| formula | case | functional | remark | result |
|---|---|---|---|---|
| amorphous ternary oxide containing gallium and zinc in a mole ratio of 5 to 1 | O atom (bonded to 3 Ga; 3.23 Å from the defect) at interstitial H (charge -1; as a hydroxyl; nearest metals Ga at 2.5 Å, Zn at 2.6 Å, Ga at 2.7 Å, Zn at 2.8 Å and Ga at 3.0 Å) | HSE06 on r²SCAN geometries | such values missed their lab check; a learned potential made the glass; metals trap two of the electrons | nuclear quadrupole coupling constant C_Q of ¹⁷O 5.32 MHz |
| amorphous Ga-Zn oxide (Ga:Zn = 1:5) | O atom (bonded to 2 Ga and 1 Zn; 2.99 Å from the defect) at an O vacancy holding two H (charge 0; as two H on metals; the missing O was bonded to 2 Ga and 1 Zn; nearest metals Ga at 1.8 Å, Zn at 2.0 Å, Ga at 2.8 Å, Zn at 3.2 Å and Zn at 3.3 Å) | HSE06 on r²SCAN geometries | such values missed their lab check; a learned potential made the glass; includes a lasting rearrangement of the glass | nuclear quadrupole coupling constant C_Q of ¹⁷O 5.90 MHz |
| amorphous In-Ga-Zn oxide (In:Ga:Zn = 2:3:1) | O atom (bonded to 1 In and 2 Ga; 2.86 Å from the defect) at an O vacancy with one H 3.4 Å away (charge -1; as H on metal; the missing O was bonded to 2 In, 1 Ga and 1 Zn; the metals nearest to the vacant site are In at 1.5 Å, In at 1.8 Å, In at 2.6 Å, In at 2.8 Å and Ga at 3.4 Å) | LAK on r²SCAN geometries | such values missed their lab check; a learned potential made the glass; metals trap two of the electrons, and in HSE06 such forms are almost never as stable as charge +1 | nuclear quadrupole coupling constant C_Q of ¹⁷O 4.24 MHz |
| amorphous InGaZnO_x (In/Ga/Zn molar ratio 3/1/1) | O atom (bonded to 2 In and 1 Zn; 2.59 Å from the defect) at interstitial H (charge -1; as a hydroxyl; nearest metals Zn at 2.5 Å, In at 2.6 Å, In at 2.6 Å, Ga at 2.6 Å and In at 2.9 Å) | r²SCAN | such values missed their lab check; a learned potential made the glass; metals trap two of the electrons, and in HSE06 such forms are almost never as stable as charge +1; includes a lasting rearrangement of the glass | nuclear quadrupole coupling constant C_Q of ¹⁷O 3.48 MHz; EFG asymmetry parameter η 0.69 |
| amorphous In-Zn oxide (In:Zn = 5:1) | O atom (bonded to 3 In at 2.09 to 2.13 Å) (the lower in coupling of 2 such), defect-free, quenched sample 6 | r²SCAN with semicore states | such values missed their lab check; a learned potential made the glass | nuclear quadrupole coupling constant C_Q of ¹⁷O 3.50 MHz |
| amorphous ternary oxide containing indium and zinc in a mole ratio of 1 to 2 | O atom (bonded to 1 In and 3 Zn at 1.97 to 2.05 Å), defect-free quenched configuration #5 | LAK on r²SCAN geometries | such values missed their lab check; a learned potential made the glass | nuclear quadrupole coupling constant C_Q of ¹⁷O -3.05 MHz |
| amorphous InGaZnO_x (In/Ga/Zn molar ratio 4/1/1) | O atom (bonded to 3 In; to 3 In and 1 Zn without the defect; 2.58 Å from the defect) at an O vacancy holding one H (charge +1; as H on metal; the missing O was bonded to 3 In; nearest metals In at 2.1 Å, In at 2.2 Å, In at 2.9 Å, In at 3.7 Å and In at 3.7 Å) | r²SCAN | such values missed their lab check; a learned potential made the glass | nuclear quadrupole coupling constant C_Q of ¹⁷O 4.88 MHz; EFG asymmetry parameter η 0.26 |
| amorphous InGaZnO_x (In/Ga/Zn molar ratio 1/4/1) | O atom (bonded to 3 Ga; 2.43 Å from the defect) at interstitial H (charge -1; as H on metal; nearest metals Ga at 1.7 Å, Ga at 1.8 Å, Ga at 2.7 Å, Ga at 2.9 Å and Zn at 3.2 Å) | HSE06 on r²SCAN geometries | such values missed their lab check; a learned potential made the glass; usually not the lowest form at this charge | nuclear quadrupole coupling constant C_Q of ¹⁷O 5.81 MHz |
| amorphous ternary oxide containing indium and gallium in a mole ratio of 3 to 1 | O atom (bonded to 3 In and 1 Ga; 2.67 Å from the defect) at an O vacancy with one H 3.6 Å away (charge -1; as H on metal; the missing O was bonded to 3 In and 1 Ga; the metals nearest to the vacant site are Ga at 1.3 Å, In at 1.7 Å, In at 2.6 Å, In at 2.6 Å and In at 3.7 Å) | HSE06 on r²SCAN geometries | such values missed their lab check; a learned potential made the glass; metals trap two of the electrons, and in HSE06 such forms are almost never as stable as charge +1 | nuclear quadrupole coupling constant C_Q of ¹⁷O 3.45 MHz |
| amorphous InGaZnO_x (In/Ga/Zn molar ratio 1/3/2) | O atom (bonded to 2 Ga and 1 Zn at 1.83 to 1.92 Å) (the lower in coupling of 2 such), defect-free quenched configuration #8 | LAK on r²SCAN geometries | such values missed their lab check; a learned potential made the glass | nuclear quadrupole coupling constant C_Q of ¹⁷O 5.06 MHz |
| amorphous Ga-Zn oxide (Ga:Zn = 1:2) | O atom (bonded to 2 Ga and 1 Zn; 3.94 Å from the defect) at an O vacancy (charge +2; the missing O was bonded to 1 Ga and 3 Zn; nearest metals Zn at 2.3 Å, Zn at 2.8 Å, Zn at 3.3 Å, Zn at 3.3 Å and Zn at 3.6 Å) | r²SCAN | such values missed their lab check; a learned potential made the glass; includes a lasting rearrangement of the glass | nuclear quadrupole coupling constant C_Q of ¹⁷O 4.67 MHz; EFG asymmetry parameter η 0.58 |
| amorphous In-Ga-Zn oxide (In:Ga:Zn = 5:1:6) | O atom (neighbours Zn at 1.93 Å (which has 4 O), Zn at 2.10 Å (4 O), In at 2.13 Å (5 O), In at 2.42 Å (4 O); 3.05 Å from the defect) at an O vacancy with one H 2.5 Å away (charge -1; as H on metal; the missing O was bonded to 2 In and 2 Zn; the metals nearest to the vacant site are In at 1.6 Å, In at 1.9 Å, In at 2.5 Å, Zn at 2.5 Å and Zn at 2.8 Å) | LAK on r²SCAN geometries | such values missed their lab check; a learned potential made the glass; it may ionize in a larger cell; metals trap two of the electrons, and in HSE06 such forms are almost never as stable as charge +1; includes a lasting rearrangement of the glass | nuclear quadrupole coupling constant C_Q of ¹⁷O -2.36 MHz; EFG asymmetry parameter η 0.64 |